* BP (F-43m) with 3.12% of the B atoms replaced by Sn (1.3×10²¹ cm⁻³), without spin-orbit coupling, periodic arrangement of neutral dopant atoms, undoped bulk r2SCAN cell dimensions: TASK on r²SCAN geometries (remark: not checked against measurements) Fermi velocity relative to that of the undoped band, corrected for supercell zone folding 1, unfolded spectral weight at the Fermi wave vector kF 77 %, tin admixture in the band at the Fermi energy 6.4 %, contribution of the replaced host atom to the band at the Fermi surface before doping 1.2 %
* GaAs (F-43m) with 6.25% of the As atoms replaced by Sb (1.4×10²¹ cm⁻³), without spin-orbit coupling, periodic arrangement of neutral dopant atoms, undoped bulk r2SCAN cell dimensions: r2SCAN (remark: not checked against measurements) conduction band velocity normalized to the undoped band's at the level one electron per dopant would reach (corrected for the dopant array's band folding) 1.01, fraction of spectral weight remaining in the unfolded conduction band at the one-electron-per-dopant filling level 97 %, proportion of conduction-band wavefunction weight on Sb sites at EF assuming one electron per dopant 2.7 %, conduction-band character from the original atom on the dopant site before substitution, at the one-electron-per-dopant Fermi level 2.4 %
* AlAs (F-43m) with 6.25% of the Al atoms replaced by Ge (1.4×10²¹ cm⁻³), without spin-orbit coupling, periodic arrangement of neutral dopant atoms, undoped bulk r2SCAN cell dimensions: TASK on r²SCAN geometries (remark: not checked against measurements) conduction band velocity normalized to the undoped band's at the level one electron per dopant would reach (corrected for the dopant array's band folding) 0.99, fraction of spectral weight remaining in the unfolded conduction band at the one-electron-per-dopant filling level 86 %, proportion of conduction-band wavefunction weight on Ge sites at EF assuming one electron per dopant 14 %, conduction-band character from the original atom on the dopant site before substitution, at the one-electron-per-dopant Fermi level 3.8 %
* I-substituted β-Ga2O3 (C2/m, I on O sites, I/(I+O) = 5.56 at.%, 3.2×10²¹ cm⁻³), neutral-dopant supercell, site adjacent to 3 Ga atoms (1 on tetrahedral sites), cell held at the pristine r2SCAN lattice, spin-orbit coupling omitted: TASK on r²SCAN geometries (remark: not checked against measurements; the mass is rough, as the band is strongly mixed) Fermi velocity relative to that of the undoped band, corrected for supercell zone folding 0.87
* heavily Zn-doped InAlP2 (P-4m2) with 6.25% substitution on the In sublattice (6.8×10²⁰ cm⁻³), ordered alloy, periodic dopants in charge state q = 0, undoped lattice parameters from r2SCAN, w/o SOC: HSE06 on r²SCAN geometries (remark: not checked against measurements) Fermi velocity relative to that of the undoped band, corrected for supercell zone folding 1.02, unfolded spectral weight at the Fermi wave vector kF 96 %, zinc admixture in the band at the Fermi energy 2.3 %, contribution of the replaced host atom to the band at the Fermi surface before doping 1.1 %
* Sn-doped diamond (Fd-3m) with [Sn] = 5.5×10²¹ cm⁻³ (3.12 at.% on C sites), without spin-orbit coupling, periodic arrangement of neutral dopant atoms, undoped bulk r2SCAN cell dimensions: HSE06 on r²SCAN geometries (remark: not checked against measurements) conduction band velocity normalized to the undoped band's at the level one electron per dopant would reach (corrected for the dopant array's band folding) 0.92, fraction of spectral weight remaining in the unfolded conduction band at the one-electron-per-dopant filling level 79 %, proportion of conduction-band wavefunction weight on Sn sites at EF assuming one electron per dopant 9.0 %, conduction-band character from the original atom on the dopant site before substitution, at the one-electron-per-dopant Fermi level 3.1 %
* GaP (F-43m) with 6.25% of the P atoms replaced by Ge (1.5×10²¹ cm⁻³), without spin-orbit coupling, periodic arrangement of neutral dopant atoms, undoped bulk r2SCAN cell dimensions: TASK on r²SCAN geometries (remark: not checked against measurements; the mass is rough, as the band is strongly mixed) Fermi velocity relative to that of the undoped band, corrected for supercell zone folding 1.02
* anatase TiO2 (I41/amd) with H at 0.781% of the O positions and a dopant density of 4.6 × 10²⁰ /cm³, without spin-orbit coupling, periodic arrangement of neutral dopant atoms, undoped bulk r2SCAN cell dimensions: LAK on r²SCAN geometries (remark: not checked against measurements) Fermi velocity relative to that of the undoped band, corrected for supercell zone folding 0.94, unfolded spectral weight at the Fermi wave vector kF 97 %, hydrogen admixture in the band at the Fermi energy 0.0 %, contribution of the replaced host atom to the band at the Fermi surface before doping 0.0 %
* 4H-SiC (P63mc) with a substitutional Cd concentration of 3.0×10²¹/cm³ (6.25% of Si lattice sites), ordered array of neutral impurities on hexagonal (h) sites, 4 nearest-neighbor C, pure host's r2SCAN lattice, local symmetry 3m, spin-orbit coupling neglected: LAK on r²SCAN geometries (remark: not checked against measurements; another form is close in energy, and other methods may prefer it) unfolded valence-band group velocity relative to the undoped host at the one-hole-per-dopant Fermi level 0.75, Bloch spectral weight retained by the unfolded valence band at the level corresponding to one hole per dopant 60 %, Cd contribution to the valence band at the one-hole-per-dopant level 1.0 %, share of the band on the replaced atom before doping, valence band, at the level that one hole per dopant would reach 1.8 %
* InSb (F-43m) with Bi on 6.25% of the Sb sites (9.0×10²⁰ cm⁻³), periodic array of neutral dopants, at the undoped r2SCAN+rVV10 lattice, no spin-orbit coupling: r2SCAN (remark: not checked against measurements) conduction band velocity normalized to the undoped band's at the level one electron per dopant would reach (corrected for the dopant array's band folding) 1.01, fraction of spectral weight remaining in the unfolded conduction band at the one-electron-per-dopant filling level 98 %, proportion of conduction-band wavefunction weight on Bi sites at EF assuming one electron per dopant 2.9 %, conduction-band character from the original atom on the dopant site before substitution, at the one-electron-per-dopant Fermi level 2.9 %
* hexagonal ZnO (P63mc) with Mo substituting for 6.25% of the Zn atoms (2.6×10²¹ cm⁻³), neutral-dopant supercell, cell held at the pristine r2SCAN lattice, mirror-only site symmetry, spin-orbit coupling omitted: HSE06 on r²SCAN geometries (remark: not checked against measurements; another form is close in energy, and other methods may prefer it) Fermi velocity relative to that of the undoped band, corrected for supercell zone folding 0.92, unfolded spectral weight at the Fermi wave vector kF 84 %, molybdenum admixture in the band at the Fermi energy 11 %, contribution of the replaced host atom to the band at the Fermi surface before doping 2.7 %
* 2H-WSe2 (P63/mmc) containing 2.0×10²¹ cm⁻³ substitutional Br_Se defects (6.25% of Se sites), bulk layered host at its undoped r2SCAN+rVV10 lattice constants, regularly spaced neutral dopants, without spin-orbit effects: LAK on r²SCAN+rVV10 geometries (remark: not checked against measurements; the band is ill-defined at some k-points; the mass is rough, as the band is strongly mixed) Fermi velocity relative to that of the undoped band, corrected for supercell zone folding 0.91